Relaxed structures from a DFT study of SiH2I2 adsorbed on Co/Si-terminated CoSi(100) precovered with 3.4 CH2CHCH2 per nm²

They can include metastable forms and reference structures, such as a clean host or a free molecule. Learned potentials proposed many of the starting structures, and made any amorphous part.

A slab (C12Co48H22I2Si49), relaxed in rev-vdW-DF2 with the first 48 atoms held:
133
Lattice="12.4992 0 0 -3.1248 9.3744 0 0 0 25" pbc="T T F"
Co 0 2.219 6
Co 6.25 2.219 6
Co 3.125 5.344 6
Co 9.374 5.344 6
Co 0 8.469 6
Co 6.25 8.469 6
Si 0.983 0 6.055
Si 7.232 0 6.055
Si 4.107 3.125 6.055
Si 10.357 3.125 6.055
Si 0.983 6.25 6.055
Si 7.232 6.25 6.055
Si 4.687 0.58 6.874
Si 10.937 0.58 6.874
Co 2.468 1.562 6.929
Co 8.718 1.562 6.929
Si 1.562 3.704 6.874
Si 7.812 3.704 6.874
Co -0.657 4.687 6.929
Co 5.593 4.687 6.929
Si -1.562 6.829 6.874
Si 4.687 6.829 6.874
Co 2.468 7.812 6.929
Co 8.718 7.812 6.929
Co 4.687 2.468 8.21
Co 10.937 2.468 8.21
Co 1.562 5.593 8.21
Co 7.812 5.593 8.21
Co -1.562 8.718 8.21
Co 4.687 8.718 8.21
Si 0.58 1.562 8.264
Si 6.829 1.562 8.264
Si 3.704 4.687 8.264
Si 9.954 4.687 8.264
Si 0.58 7.812 8.264
Si 6.829 7.812 8.264
Co 5.344 0 9.139
Co 11.594 0 9.139
Si 3.125 0.983 9.084
Si 9.374 0.983 9.084
Co 2.219 3.125 9.139
Co 8.469 3.125 9.139
Si 0 4.107 9.084
Si 6.25 4.107 9.084
Co -0.906 6.25 9.139
Co 5.344 6.25 9.139
Si 3.125 7.232 9.084
Si 9.374 7.232 9.084
Co 0.022 2.221 10.416
Co 6.268 2.232 10.412
Co 3.151 5.356 10.415
Co 9.381 5.355 10.402
Co 0.02 8.494 10.417
Co 6.269 8.48 10.407
Si 0.986 0.016 10.489
Si 4.105 3.12 10.498
Si 10.362 3.102 10.478
Si 7.222 6.248 10.492
Si 0.997 6.268 10.473
Si 4.106 9.369 10.494
Si 4.709 0.555 11.318
Co 8.726 1.534 11.349
Si 1.585 3.694 11.293
Si 7.83 3.677 11.301
Co -0.672 4.704 11.295
Si -1.552 6.824 11.286
Si 4.716 6.786 11.328
Co 8.711 7.8 11.331
Si 10.949 0.531 11.351
Co 2.453 1.543 11.409
Co 5.605 4.638 11.395
Co 2.477 7.787 11.377
Co 1.596 5.596 12.543
Co 4.701 2.427 12.559
Co 10.965 2.417 12.575
Co 7.852 5.58 12.57
Co -1.523 8.671 12.564
Co 4.721 8.678 12.554
Si 9.982 4.668 12.734
Si 0.599 7.795 12.827
Si 0.586 1.49 12.858
Si 6.866 1.533 12.871
Si 3.711 4.659 12.855
Si 6.839 7.785 12.859
Co 8.568 3.079 13.42
Si 0.045 4.018 13.354
Si 9.456 7.131 13.447
Co 2.138 3.123 13.505
Co 5.421 6.116 13.493
Co 2.258 9.294 13.48
Si 3.246 0.889 13.608
Si 9.366 0.927 13.606
Si 6.416 3.921 13.576
Co -0.867 6.125 13.579
Si 3.282 7.109 13.614
Co 8.533 9.198 13.567
H -0.187 6.715 14.815
C 9.327 0.252 15.405
C 2.645 1.021 15.439
C 1.806 2.256 15.391
H 4.968 3.054 15.388
C 5.73 3.837 15.359
C 5.162 5.209 15.429
C 1.994 8.515 15.422
H 5.405 8.88 15.436
C 5.819 0.355 15.459
C 11.79 0.498 15.514
C 2.337 3.541 15.527
C 6.003 6.317 15.493
C 2.705 7.202 15.455
C 7.566 9.02 15.474
H 6.892 0.354 15.637
H 11.575 1.568 15.578
H 0.743 2.153 15.568
Si -1.295 5.446 15.607
H 7.079 6.146 15.579
H 2.088 0.123 15.737
H 4.127 5.333 15.741
H 2.041 6.373 15.726
H 0.935 8.502 15.689
H 5.321 1.26 15.796
H 3.373 3.643 15.827
H 1.682 4.355 15.835
H 7.695 8.003 15.843
I 9.195 3.737 15.876
H 5.628 7.229 15.949
H 0.216 0.144 15.961
H 3.485 1.144 16.137
H 6.483 3.636 16.136
H 9.161 0.991 16.202
H 3.557 7.224 16.154
H -0.321 4.658 16.428
I -2.027 7.079 17.399

A slab (C12Co48H22I2Si49), relaxed in rev-vdW-DF2 with the first 48 atoms held:
133
Lattice="12.4992 0 0 -3.1248 9.3744 0 0 0 25" pbc="T T F"
Co 0 2.219 6
Co 6.25 2.219 6
Co 3.125 5.344 6
Co 9.374 5.344 6
Co 0 8.469 6
Co 6.25 8.469 6
Si 0.983 0 6.055
Si 7.232 0 6.055
Si 4.107 3.125 6.055
Si 10.357 3.125 6.055
Si 0.983 6.25 6.055
Si 7.232 6.25 6.055
Si 4.687 0.58 6.874
Si 10.937 0.58 6.874
Co 2.468 1.562 6.929
Co 8.718 1.562 6.929
Si 1.562 3.704 6.874
Si 7.812 3.704 6.874
Co -0.657 4.687 6.929
Co 5.593 4.687 6.929
Si -1.562 6.829 6.874
Si 4.687 6.829 6.874
Co 2.468 7.812 6.929
Co 8.718 7.812 6.929
Co 4.687 2.468 8.21
Co 10.937 2.468 8.21
Co 1.562 5.593 8.21
Co 7.812 5.593 8.21
Co -1.562 8.718 8.21
Co 4.687 8.718 8.21
Si 0.58 1.562 8.264
Si 6.829 1.562 8.264
Si 3.704 4.687 8.264
Si 9.954 4.687 8.264
Si 0.58 7.812 8.264
Si 6.829 7.812 8.264
Co 5.344 0 9.139
Co 11.594 0 9.139
Si 3.125 0.983 9.084
Si 9.374 0.983 9.084
Co 2.219 3.125 9.139
Co 8.469 3.125 9.139
Si 0 4.107 9.084
Si 6.25 4.107 9.084
Co -0.906 6.25 9.139
Co 5.344 6.25 9.139
Si 3.125 7.232 9.084
Si 9.374 7.232 9.084
Co 0.02 2.24 10.41
Co 6.277 2.24 10.42
Co 9.391 5.341 10.417
Co 3.132 5.357 10.423
Co 0.033 8.47 10.408
Co 6.255 8.482 10.415
Si 0.993 0.01 10.456
Si 7.231 0 10.501
Si 10.359 3.121 10.502
Si 4.113 3.15 10.471
Si 0.987 6.239 10.515
Si 7.22 6.236 10.483
Si 10.961 0.54 11.312
Si 4.713 0.572 11.288
Co 2.458 1.568 11.3
Si 7.843 3.666 11.32
Si -1.531 6.813 11.279
Si 4.686 6.813 11.321
Co 8.721 7.789 11.272
Co 8.736 1.519 11.39
Si 1.565 3.678 11.351
Co -0.679 4.683 11.402
Co 5.59 4.673 11.389
Co 2.46 7.791 11.401
Co 4.731 2.479 12.532
Co -1.498 8.71 12.532
Co 10.978 2.406 12.57
Co 1.544 5.527 12.619
Co 7.828 5.561 12.569
Co 4.688 8.703 12.584
Si 0.601 1.522 12.816
Si 6.848 1.535 12.832
Si 0.601 7.775 12.823
Si 6.821 7.795 12.831
Si 9.977 4.622 12.859
Si 3.698 4.657 12.872
Si 9.409 7.096 13.32
Si 3.219 0.91 13.376
Co 8.573 9.184 13.442
Co 8.538 3.015 13.476
Co 5.365 6.189 13.476
Co 2.168 9.364 13.519
Si 9.553 0.807 13.627
Co 2.291 2.952 13.553
Si 0.004 4 13.639
Si 6.381 3.984 13.597
Co -0.963 6.269 13.621
Si 3.222 7.127 13.629
H -0.377 5.692 14.898
C 0.024 3.295 15.448
C 8.99 3.491 15.434
C 5.184 5.41 15.429
C 5.879 6.627 15.439
C 4.587 0.275 15.476
C 9.133 0.984 15.498
C 8.345 2.248 15.455
H -0.741 2.511 15.525
C 1.401 2.706 15.469
C 2.513 3.549 15.521
C 5.884 4.096 15.452
C 2.636 7.367 15.463
C 2.627 8.859 15.46
H 10.065 3.523 15.605
H 2.338 4.62 15.644
H 6.964 6.632 15.575
H 1.626 6.954 15.579
H 7.286 2.187 15.711
H 5.23 3.266 15.741
H 8.471 4.402 15.722
H 4.138 5.409 15.719
Si -1.637 6.729 15.69
H 0.51 9.168 15.729
H 3.57 9.346 15.713
H 4.668 1.315 15.799
H 1.512 1.664 15.784
H 5.373 7.527 15.786
H 8.591 0.129 15.918
H 3.447 3.17 15.929
I 9.172 8.802 15.95
H 10.067 1.112 16.066
H 6.738 4.114 16.138
H -0.125 4.025 16.262
H 9.909 5.777 16.319
H 3.282 6.954 16.251
I -0.272 7.109 17.799

A slab (C12Co48H22I2Si49), relaxed in rev-vdW-DF2 with the first 48 atoms held:
133
Lattice="12.4992 0 0 -3.1248 9.3744 0 0 0 25" pbc="T T F"
Co 0 2.219 6
Co 6.25 2.219 6
Co 3.125 5.344 6
Co 9.374 5.344 6
Co 0 8.469 6
Co 6.25 8.469 6
Si 0.983 0 6.055
Si 7.232 0 6.055
Si 4.107 3.125 6.055
Si 10.357 3.125 6.055
Si 0.983 6.25 6.055
Si 7.232 6.25 6.055
Si 4.687 0.58 6.874
Si 10.937 0.58 6.874
Co 2.468 1.562 6.929
Co 8.718 1.562 6.929
Si 1.562 3.704 6.874
Si 7.812 3.704 6.874
Co -0.657 4.687 6.929
Co 5.593 4.687 6.929
Si -1.562 6.829 6.874
Si 4.687 6.829 6.874
Co 2.468 7.812 6.929
Co 8.718 7.812 6.929
Co 4.687 2.468 8.21
Co 10.937 2.468 8.21
Co 1.562 5.593 8.21
Co 7.812 5.593 8.21
Co -1.562 8.718 8.21
Co 4.687 8.718 8.21
Si 0.58 1.562 8.264
Si 6.829 1.562 8.264
Si 3.704 4.687 8.264
Si 9.954 4.687 8.264
Si 0.58 7.812 8.264
Si 6.829 7.812 8.264
Co 5.344 0 9.139
Co 11.594 0 9.139
Si 3.125 0.983 9.084
Si 9.374 0.983 9.084
Co 2.219 3.125 9.139
Co 8.469 3.125 9.139
Si 0 4.107 9.084
Si 6.25 4.107 9.084
Co -0.906 6.25 9.139
Co 5.344 6.25 9.139
Si 3.125 7.232 9.084
Si 9.374 7.232 9.084
Co 0.022 2.217 10.415
Co 6.268 2.233 10.415
Co 3.153 5.353 10.416
Co 9.379 5.357 10.404
Co 0.02 8.488 10.415
Co 6.266 8.48 10.409
Si 0.987 0.011 10.485
Si 4.109 3.119 10.498
Si 10.362 3.105 10.478
Si 7.221 6.25 10.494
Si 0.997 6.264 10.467
Si 4.104 9.371 10.496
Si 10.946 0.533 11.349
Si 4.706 0.557 11.321
Si 1.581 3.685 11.287
Si 7.831 3.681 11.304
Co -0.674 4.702 11.299
Si -1.552 6.821 11.287
Si 4.715 6.788 11.326
Co 8.709 7.802 11.336
Co 2.459 1.539 11.394
Co 8.725 1.536 11.351
Co 5.61 4.643 11.396
Co 2.473 7.786 11.375
Co 1.591 5.582 12.532
Co 4.697 2.435 12.567
Co 10.974 2.425 12.571
Co 7.851 5.587 12.578
Co -1.529 8.665 12.563
Co 4.71 8.677 12.557
Si 9.983 4.677 12.737
Si 0.584 1.485 12.829
Si 3.709 4.649 12.831
Si 0.596 7.786 12.815
Si 6.858 1.537 12.883
Si 6.83 7.782 12.86
Co 8.577 3.087 13.417
Si 0.063 4.012 13.375
Co 2.15 3.104 13.519
Co 5.397 6.118 13.5
Si 9.447 7.136 13.456
Co 2.24 9.291 13.488
Si 3.231 0.88 13.612
Si 9.361 0.934 13.593
Si 6.425 3.931 13.584
Co -0.862 6.121 13.588
Si 3.264 7.1 13.601
Co 8.521 9.207 13.569
H -0.21 6.762 14.811
C 9.299 0.285 15.395
C 5.837 3.873 15.399
C 5.108 5.165 15.429
C 2.66 7.13 15.431
C 1.944 8.437 15.395
H 5.394 8.897 15.418
C 5.743 0.291 15.486
C 11.779 0.55 15.506
C 2.671 1.072 15.451
H 11.608 1.627 15.539
C 2.632 2.56 15.454
C 1.482 3.358 15.496
C 5.846 6.348 15.517
C 7.547 9.077 15.479
H 1.685 0.624 15.555
H 5.224 2.988 15.563
Si -1.339 5.55 15.639
H 0.875 8.402 15.617
H 6.811 0.309 15.696
H 3.565 3.058 15.702
H 4.045 5.168 15.681
H 1.981 6.298 15.655
H 6.926 6.254 15.657
H 5.208 1.167 15.843
H 0.523 2.902 15.755
H 1.587 4.394 15.817
I 9.28 3.715 15.884
H 5.395 7.237 15.949
H 7.68 8.065 15.863
H 0.176 0.179 15.995
H 6.672 3.858 16.11
H 3.327 0.662 16.228
H 9.107 1.023 16.186
H 3.479 7.132 16.163
H -0.378 4.886 16.564
I -2.204 7.205 17.344

A slab (C12Co48H22I2Si49), relaxed in rev-vdW-DF2 with the first 48 atoms held:
133
Lattice="12.4992 0 0 -3.1248 9.3744 0 0 0 25" pbc="T T F"
Co 0 2.219 6
Co 6.25 2.219 6
Co 3.125 5.344 6
Co 9.374 5.344 6
Co 0 8.469 6
Co 6.25 8.469 6
Si 0.983 0 6.055
Si 7.232 0 6.055
Si 4.107 3.125 6.055
Si 10.357 3.125 6.055
Si 0.983 6.25 6.055
Si 7.232 6.25 6.055
Si 4.687 0.58 6.874
Si 10.937 0.58 6.874
Co 2.468 1.562 6.929
Co 8.718 1.562 6.929
Si 1.562 3.704 6.874
Si 7.812 3.704 6.874
Co -0.657 4.687 6.929
Co 5.593 4.687 6.929
Si -1.562 6.829 6.874
Si 4.687 6.829 6.874
Co 2.468 7.812 6.929
Co 8.718 7.812 6.929
Co 4.687 2.468 8.21
Co 10.937 2.468 8.21
Co 1.562 5.593 8.21
Co 7.812 5.593 8.21
Co -1.562 8.718 8.21
Co 4.687 8.718 8.21
Si 0.58 1.562 8.264
Si 6.829 1.562 8.264
Si 3.704 4.687 8.264
Si 9.954 4.687 8.264
Si 0.58 7.812 8.264
Si 6.829 7.812 8.264
Co 5.344 0 9.139
Co 11.594 0 9.139
Si 3.125 0.983 9.084
Si 9.374 0.983 9.084
Co 2.219 3.125 9.139
Co 8.469 3.125 9.139
Si 0 4.107 9.084
Si 6.25 4.107 9.084
Co -0.906 6.25 9.139
Co 5.344 6.25 9.139
Si 3.125 7.232 9.084
Si 9.374 7.232 9.084
Co 0.021 2.243 10.418
Co 6.27 2.242 10.418
Co 3.143 5.348 10.416
Co 9.392 5.347 10.416
Co 0.013 8.469 10.417
Co 6.261 8.467 10.417
Si 4.112 3.146 10.489
Si 10.361 3.145 10.488
Si 0.98 6.232 10.501
Si 7.23 6.231 10.501
Si -2.143 9.367 10.482
Si 4.106 9.366 10.484
Si 4.7 0.575 11.268
Si 10.949 0.574 11.264
Co 2.475 1.556 11.312
Co 8.725 1.552 11.312
Si 1.582 3.671 11.346
Si 7.833 3.67 11.347
Si -1.556 6.803 11.338
Si 4.694 6.802 11.342
Co 2.47 7.764 11.325
Co 8.721 7.762 11.322
Co -0.656 4.678 11.371
Co 5.595 4.678 11.372
Co 4.755 2.492 12.569
Co 11.005 2.49 12.565
Co 1.591 5.533 12.599
Co 7.843 5.534 12.599
Co -1.558 8.715 12.57
Co 4.689 8.713 12.575
Si 0.611 1.56 12.821
Si 6.86 1.558 12.822
Si 0.588 7.765 12.823
Si 6.836 7.763 12.822
Si 3.718 4.669 12.868
Si 9.968 4.67 12.868
Co 2.191 9.35 13.329
Co 8.445 9.346 13.316
Si 3.231 0.879 13.402
Si 9.485 0.876 13.404
Co -0.86 6.164 13.516
Co 5.395 6.158 13.522
Co 2.302 2.965 13.57
Co 8.56 2.96 13.565
Si 3.143 7.199 13.57
Si 9.398 7.2 13.568
Si 0.046 4.041 13.67
Si 6.308 4.04 13.67
C 8.762 2.236 15.533
C 2.499 2.273 15.541
C 8.013 3.431 15.492
C 0.231 3.486 15.521
C 1.732 3.455 15.494
C 6.511 3.478 15.517
C -1.731 6.235 15.491
C 4.521 6.194 15.491
C 5.809 6.745 15.476
C -0.437 6.769 15.457
C 3.285 7.042 15.486
C 9.53 7.083 15.49
H -0.195 2.477 15.634
H 6.081 2.468 15.603
H 5.925 7.827 15.585
H -0.309 7.851 15.552
H 2.231 4.399 15.735
H 8.522 4.365 15.749
H 2 1.332 15.801
H 8.241 1.304 15.777
H 3.545 2.345 15.848
H 4.393 5.144 15.768
H 10.635 5.188 15.776
H 0.403 6.175 15.815
H 6.655 6.153 15.823
H 9.804 2.276 15.863
H 3.467 8.029 15.933
H 9.696 8.076 15.936
H 2.423 6.572 15.977
H 8.673 6.602 15.976
H 5.061 0.37 16.267
H 6.105 4.128 16.307
H -0.176 4.151 16.298
Si 5.043 0.661 17.736
H 4.825 2.105 18.012
I 7.215 0.03 18.695
I 0.069 8.778 18.746

A slab (C12Co48H22I2Si49), relaxed in rev-vdW-DF2 with the first 48 atoms held:
133
Lattice="12.4992 0 0 -3.1248 9.3744 0 0 0 30" pbc="T T F"
Co 0 2.219 6
Co 6.25 2.219 6
Co 3.125 5.344 6
Co 9.374 5.344 6
Co 0 8.469 6
Co 6.25 8.469 6
Si 0.983 0 6.055
Si 7.232 0 6.055
Si 4.107 3.125 6.055
Si 10.357 3.125 6.055
Si 0.983 6.25 6.055
Si 7.232 6.25 6.055
Si 4.687 0.58 6.874
Si 10.937 0.58 6.874
Co 2.468 1.562 6.929
Co 8.718 1.562 6.929
Si 1.562 3.704 6.874
Si 7.812 3.704 6.874
Co -0.657 4.687 6.929
Co 5.593 4.687 6.929
Si -1.562 6.829 6.874
Si 4.687 6.829 6.874
Co 2.468 7.812 6.929
Co 8.718 7.812 6.929
Co 4.687 2.468 8.21
Co 10.937 2.468 8.21
Co 1.562 5.593 8.21
Co 7.812 5.593 8.21
Co -1.562 8.718 8.21
Co 4.687 8.718 8.21
Si 0.58 1.562 8.264
Si 6.829 1.562 8.264
Si 3.704 4.687 8.264
Si 9.954 4.687 8.264
Si 0.58 7.812 8.264
Si 6.829 7.812 8.264
Co 5.344 0 9.139
Co 11.594 0 9.139
Si 3.125 0.983 9.084
Si 9.374 0.983 9.084
Co 2.219 3.125 9.139
Co 8.469 3.125 9.139
Si 0 4.107 9.084
Si 6.25 4.107 9.084
Co -0.906 6.25 9.139
Co 5.344 6.25 9.139
Si 3.125 7.232 9.084
Si 9.374 7.232 9.084
Co 0.02 2.243 10.418
Co 6.27 2.244 10.418
Co 3.142 5.347 10.418
Co 9.392 5.348 10.418
Co 0.012 8.469 10.417
Co 6.262 8.468 10.416
Si 4.112 3.147 10.489
Si 10.361 3.147 10.489
Si 0.981 6.232 10.501
Si 7.23 6.231 10.502
Si -2.143 9.367 10.482
Si 4.106 9.367 10.482
Si 4.699 0.576 11.265
Si 10.948 0.576 11.264
Co 2.474 1.555 11.312
Co 8.724 1.555 11.312
Si 1.582 3.671 11.347
Si 7.832 3.671 11.347
Si -1.556 6.804 11.341
Si 4.693 6.804 11.341
Co 2.471 7.762 11.323
Co 8.721 7.762 11.324
Co -0.656 4.681 11.374
Co 5.594 4.681 11.375
Co 4.754 2.492 12.569
Co 11.003 2.491 12.568
Co 1.591 5.531 12.602
Co 7.84 5.531 12.603
Co -1.56 8.715 12.571
Co 4.69 8.716 12.57
Si 0.61 1.56 12.823
Si 6.859 1.561 12.82
Si 0.587 7.765 12.82
Si 6.836 7.764 12.82
Si 3.719 4.668 12.873
Si 9.968 4.668 12.874
Co 2.196 9.346 13.317
Co 8.445 9.346 13.317
Si 3.236 0.877 13.404
Si 9.485 0.877 13.403
Co -0.86 6.168 13.525
Co 5.389 6.168 13.526
Co 2.307 2.958 13.574
Co 8.555 2.959 13.573
Si 3.147 7.199 13.567
Si 9.397 7.199 13.57
Si 0.045 4.041 13.668
Si 6.298 4.042 13.674
C 8.741 2.239 15.544
C 7.993 3.434 15.499
C 0.237 3.485 15.514
C 1.739 3.454 15.495
C 6.49 3.483 15.522
C -1.735 6.23 15.499
C 4.511 6.234 15.5
C -0.442 6.767 15.477
C 5.805 6.768 15.477
C 3.273 7.081 15.49
C 9.524 7.075 15.491
C 2.505 2.271 15.555
H -0.186 2.474 15.631
H 6.054 2.478 15.634
H -0.312 7.849 15.576
H 5.936 7.849 15.576
H 2.235 4.403 15.723
H 1.994 1.334 15.805
H 8.217 1.306 15.78
H 8.503 4.368 15.753
H 4.376 5.185 15.781
H 10.631 5.182 15.78
H 0.396 6.168 15.834
H 6.644 6.169 15.829
H 3.549 2.327 15.874
H 9.782 2.278 15.875
H 3.435 8.075 15.935
H 9.682 8.067 15.942
H 2.412 6.603 15.974
H 8.666 6.59 15.972
H -0.177 4.149 16.286
H 6.089 4.15 16.3
I 2.104 4.479 19.129
I -1.015 6.208 21.055
Si 1.311 5.451 21.241
H 2.156 6.627 21.572
H 1.383 4.408 22.295

A slab (C12Co48H20Si48), relaxed in rev-vdW-DF2 with the first 48 atoms held:
128
Lattice="12.4992 0 0 -3.1248 9.3744 0 0 0 25" pbc="T T F"
Co 0 2.219 6
Co 6.25 2.219 6
Co 3.125 5.344 6
Co 9.374 5.344 6
Co 0 8.469 6
Co 6.25 8.469 6
Si 0.983 0 6.055
Si 7.232 0 6.055
Si 4.107 3.125 6.055
Si 10.357 3.125 6.055
Si 0.983 6.25 6.055
Si 7.232 6.25 6.055
Si 4.687 0.58 6.874
Si 10.937 0.58 6.874
Co 2.468 1.562 6.929
Co 8.718 1.562 6.929
Si 1.562 3.704 6.874
Si 7.812 3.704 6.874
Co -0.657 4.687 6.929
Co 5.593 4.687 6.929
Si -1.562 6.829 6.874
Si 4.687 6.829 6.874
Co 2.468 7.812 6.929
Co 8.718 7.812 6.929
Co 4.687 2.468 8.21
Co 10.937 2.468 8.21
Co 1.562 5.593 8.21
Co 7.812 5.593 8.21
Co -1.562 8.718 8.21
Co 4.687 8.718 8.21
Si 0.58 1.562 8.264
Si 6.829 1.562 8.264
Si 3.704 4.687 8.264
Si 9.954 4.687 8.264
Si 0.58 7.812 8.264
Si 6.829 7.812 8.264
Co 5.344 0 9.139
Co 11.594 0 9.139
Si 3.125 0.983 9.084
Si 9.374 0.983 9.084
Co 2.219 3.125 9.139
Co 8.469 3.125 9.139
Si 0 4.107 9.084
Si 6.25 4.107 9.084
Co -0.906 6.25 9.139
Co 5.344 6.25 9.139
Si 3.125 7.232 9.084
Si 9.374 7.232 9.084
Co 0.019 2.214 10.418
Co 6.259 2.228 10.41
Co 3.146 5.364 10.419
Co 9.389 5.361 10.411
Co 0.02 8.493 10.424
Co 6.274 8.471 10.407
Si 0.987 0.011 10.498
Si 4.101 3.126 10.496
Si 10.357 3.109 10.486
Si 0.99 6.263 10.483
Si 7.23 6.25 10.5
Si 4.106 9.354 10.484
Si 10.954 0.541 11.342
Si 4.709 0.558 11.321
Co 8.73 1.501 11.305
Si 1.574 3.697 11.31
Si 7.822 3.689 11.269
Co -0.661 4.662 11.279
Si -1.552 6.814 11.298
Si 4.724 6.789 11.326
Co 2.46 1.55 11.4
Co 5.603 4.647 11.375
Co 2.483 7.787 11.382
Co 8.716 7.802 11.356
Co 4.699 2.45 12.567
Co 10.963 2.436 12.577
Co 1.602 5.609 12.558
Co 7.862 5.573 12.581
Co -1.508 8.703 12.583
Co 4.728 8.68 12.557
Si 6.84 1.538 12.806
Si 0.62 7.81 12.847
Si 0.588 1.521 12.853
Si 3.726 4.664 12.854
Si 10.001 4.675 12.877
Si 6.849 7.798 12.864
Co 8.52 3.058 13.279
Si 0.052 4.077 13.406
Co -0.887 6.193 13.393
Co 2.175 3.111 13.505
Co 5.445 6.126 13.485
Si 9.495 7.147 13.475
Co 2.273 9.301 13.48
Si 3.257 0.904 13.604
Si 9.372 0.917 13.559
Si 6.401 3.927 13.57
Si 3.291 7.103 13.617
Co 8.52 9.239 13.578
C 2.658 0.991 15.439
C 1.941 2.303 15.44
C 6.045 6.524 15.437
C 1.99 8.488 15.419
C 5.794 0.341 15.455
C 11.883 0.603 15.503
C 9.385 0.651 15.466
H 11.811 1.69 15.519
C 2.65 3.504 15.484
C 6.162 4.013 15.484
C 5.396 5.294 15.488
H 7.134 6.514 15.518
C 2.704 7.177 15.455
C 7.558 9.285 15.53
H 6.866 0.355 15.632
H 3.725 3.454 15.629
H 2.02 0.128 15.656
H 0.902 2.337 15.745
H 2.021 6.351 15.688
H 0.927 8.461 15.66
H 8.545 0.039 15.805
H 5.28 1.243 15.779
H 2.156 4.407 15.84
H 4.35 5.267 15.786
H 5.54 7.419 15.796
H 0.268 0.153 15.945
H 5.62 3.161 15.91
H 7.556 8.266 15.901
H 9.404 1.59 16.041
H 7.141 4.103 15.982
H 3.481 0.997 16.166
H 3.539 7.177 16.173
